{"formula": "4H-SiC", "case": "complex of F at an interstitial site and Mg at the Si position, 4H polytype, charge 0, spin 1/2, on the quasi-cubic site of Si, about Cs symmetry, nucleus: F with 1 C at 1.44 Å and 1 Mg at 1.79 Å, part of the defect, 2.38 Å from the atom with the most spin", "xc": "HSE06", "integrated spin magnetization in the atom's Voronoi volume [electrons]": 0.022, "s-orbital spin population in the atom's PAW sphere [electrons]": 0.002, "p contribution to the site's PAW-sphere spin magnetisation [electrons]": 0.011}
{"formula": "HfO2 on Si(001) with an interfacial SiO2 layer", "case": "O atom (bonded to 1 Si at 1.69 Å and 2 Hf at 2.08 to 2.31 Å; 2.5 Å from the defect's centre; 0.2 Å into the amorphous SiO2 from the SiO2/HfO2 interface nearest the channel's upper face) at an O vacancy (charge 0; 2.1 Å into the amorphous SiO2 from the SiO2/HfO2 interface nearest the channel's upper face) in a stack", "xc": "r²SCAN ΔSCF on HSE06 geometries", "remark": "atoms' shifts narrowly missed their lab check; one small model of the interface", "O 1s BE shift vs. the same atom without the defect [eV]": -0.26}
{"formula": "decomposition of adsorbed CH3C(CH)NC to adsorbed CH3CCH and adsorbed CN on Ni/Si-terminated NiSi(111)", "xc": "harmonic transition-state theory on RPBE//rev-vdW-DF2", "log₁₀(k_−1/s⁻¹), reverse step, per site with θ = 1 for each reacting adsorbate, T = 300 °C": 2.2}
{"formula": "a-Ga-Zn-O (cation ratio Ga:Zn = 2:1)", "case": "O atom (bonded to 1 Ga and 2 Zn; to 1 Ga and 3 Zn without the defect; 3.77 Å from the defect) at interstitial H (charge -1; as a hydroxyl; nearest metals Ga at 2.5 Å, Ga at 2.7 Å, Ga at 3.1 Å, Ga at 3.3 Å and Ga at 3.3 Å)", "xc": "LAK on r²SCAN geometries", "remark": "such values missed their lab check; a learned potential made the glass; metals trap two of the electrons; includes a lasting rearrangement of the glass", "¹⁷O NMR quadrupolar coupling parameter C_Q [MHz]": 4.62}
{"formula": "a-In-Zn-O (cation ratio In:Zn = 1:2)", "case": "O atom (neighbours Zn at 1.95 Å (which has 4 O), Zn at 1.99 Å (3 O), In at 2.11 Å (5 O), In at 2.34 Å (6 O); 2.7 Å from the defect) at an O vacancy holding two H (charge 0; as two H on metals; the missing O was bonded to 1 In and 3 Zn; nearest metals Zn at 1.9 Å, Zn at 2.0 Å, In at 2.1 Å, Zn at 2.7 Å and Zn at 2.9 Å)", "xc": "LAK ΔSCF on r²SCAN geometries", "remark": "not checked against measurements; a learned potential made the glass", "EB(O 1s) − ⟨EB(O 1s, defect-free film)⟩ [eV]": 0.64}
{"formula": "ZrSiO4", "sg": "I41/amd", "case": "P on Si's site next to interstitial H, in its lowest form at each charge", "xc": "DD-r²SCAN", "remark": "not checked against measurements", "algebraically smallest eigenvalue of Pij, the elastic dipole tensor, in the 0 charge state (positive if the crystal expands) [eV]": -3.8, "intermediate principal elastic dipole component, charge 0 (sign convention: positive = expansive) [eV]": 0.6, "highest principal component of the elastic dipole tensor, P_max (charge state 0, positive for expansion of the host) [eV]": 3.8}
{"formula": "Ti at the coincidence interface of Ru(0001) with two sheets of graphene", "case": "one solute atom per 0.82 nm², matched at 13:16 surface cells, rotated by 13.9°, graphene strained by -1% and -1%", "xc": "RPBE+D4", "remark": "the same calculation in r2SCAN missed its lab check; an idealized interface, with no sites tried inside the graphene; its dispersion energy is unsure; its electronic state is unsure", "Rice-Wang change in work of separation per solute atom, solute on the Ru fracture surface (negative if embrittling) [eV]": -0.06}
{"formula": "Re", "sg": "P63/mmc", "case": "free-standing 0.45 nm diameter [2-1-10] nanowire, 3 atoms per repeat", "xc": "PBEsol on rescaled r²SCAN geometries", "remark": "functionals differ widely on its moments", "maximum magnetic moment per atomic site [Bohr magnetons]": 0.00}
{"formula": "fluorite CaF2", "case": "F vacancy, net spin 1 μB at charge 0 and 0 μB at charge -1", "xc": "HISS", "remark": "such values missed their lab check", "luminescence band width at 0 K for capture of a hole by the defect with charge -1 [eV]": 0.59}
{"formula": "gas-phase oxidative-addition pathway from RhCl(CO)2 + HBr to RhHBrCl(CO)2", "xc": "ωB97X-D3(BJ)", "entropy change from separated reactants to the transition state on the singlet potential energy surface at 298 K and 1 bar [J/(mol K)]": -145.6, "ZPE contribution to ΔH‡ relative to the separated reactants on the singlet surface [kJ mol⁻¹]": 1.6}
{"formula": "adsorbate-free β-Si3N4(0001)", "case": "surface Si atom (bonded to 3 N and H; 0.4 Å below the adsorbate-free surface's top heavy atom; one of 2 alike) beside reacted B2H6 (split into B2H5 (on N and Si) and H (on Si)), coverage 0.67 per nm²", "xc": "r²SCAN on r²SCAN+rVV10 geometries", "remark": "the surface is metastable, as it has a lower form; other products may be lower", "Si Bader charge (ground state) [e]": 2.97, "Q_Bader of Si (final state, incl. core-hole charge) [e]": 2.75, "initial-state Si 2p3/2 CLS range over like atoms (max − min) [eV]": 0.14}
{"formula": "iPrOH adsorbed on Si(111), with one CH3 on each top Si atom", "case": "coverage 0.87 per nm², intact", "xc": "r²SCAN+rVV10", "smallest interatomic distance between non-bonded adsorbate H and surface H atoms [Å]": 2.27}
{"formula": "a-In-Ga-O (cation ratio In:Ga = 1:5)", "case": "O atom (bonded to 2 In and 2 Ga; 3.92 Å from the defect) at interstitial H (charge -1; as H on metal; nearest metals Ga at 1.6 Å, Ga at 1.9 Å, Ga at 2.6 Å, Ga at 2.9 Å and Ga at 3.0 Å)", "xc": "r²SCAN", "remark": "such values missed their lab check; a learned potential made the glass; usually not the lowest form at this charge; the sign means little, as η is near 1", "¹⁷O NMR quadrupolar coupling parameter C_Q [MHz]": -2.65, "asymmetry ηQ of the quadrupole coupling tensor": 1}
{"formula": "missing O atom near the interface of a HfO2 film on GaAs(110)", "case": "5.4 Å into the amorphous HfO2 from interface 1, the upper (110) face of GaAs against HfO2, at a site bonded to 3 Hf", "xc": "r²SCAN", "remark": "one site in one model; the glass itself may hold the carrier; not converged with the cell's size; a lower structure may be missing; the same calculation in HSE06 missed its lab check", "thermodynamic charge transition level ε(+2/0) referenced to the GaAs valence band maximum [eV]": 0.84}
{"formula": "cubic Y2O3", "sg": "Ia-3", "case": "N on O's site next to Si on Y's site, charge +1, C1 symmetry, local vibrational mode: the 2nd highest of 5", "xc": "PBEsol at r²SCAN's lattice", "remark": "its lab check passed, but had no case like this", "harmonic wavenumber ν̃ [cm-1]": 728}
{"formula": "gaseous CH2FCF2", "case": "name: 1,1,2-trifluoroethyl radical", "xc": "G0W0@ωB97X-D3(BJ)//ωB97X-D3(BJ)", "remark": "not checked against measurements", "EB of occupied level 7 (numbered from the HOMO, degenerate levels grouped) [eV]": 17.3, "EB of occupied level 8 (numbered from the HOMO, degenerate levels grouped) [eV]": 17.7, "EB of occupied level 9 (numbered from the HOMO, degenerate levels grouped) [eV]": 17.8, "EB of occupied level 10 (numbered from the HOMO, degenerate levels grouped) [eV]": 18.3, "EB of occupied level 11 (numbered from the HOMO, degenerate levels grouped) [eV]": 19.1, "EB of occupied level 12 (numbered from the HOMO, degenerate levels grouped) [eV]": 19.3}